Computed values

SrY₄Si₃O₁₃ (space group P6̄)
functional: r2SCAN meta-GGA
net magnetic moment μ: 0.00 μB/atom

Hf3GaC2 (space group P-3m1)
functional: r2SCAN meta-GGA
net magnetic moment μ: 0.00 μB/atom

Hf₂TiC₃ (space group P3̄m1)
functional: r2SCAN meta-GGA
net magnetic moment μ: 0.00 μB/atom

antifluorite Rb₂Te (space group Fm3̄m)
functional: r2SCAN+rVV10
net magnetic moment μ: 0.00 μB/atom

Mg₂Ga₂Se₅ (space group P3̄m1)
functional: r2SCAN+rVV10
net magnetic moment μ: 0.00 μB/atom

TiGe₄Te₅ (space group Cm)
functional: r2SCAN+D4
net magnetic moment μ: 0.00 μB/atom

HgZn₃₆Mn₂PtTe₄₀ (space group Pm)
functional: r2SCAN+rVV10
remark: the magnetic order is undecided
net magnetic moment μ: 0.11 μB/atom

YFe₁₁Si (space group Pmma)
functional: r2SCAN meta-GGA
remark: the magnetic order is undecided
net magnetic moment μ: 2.20 μB/atom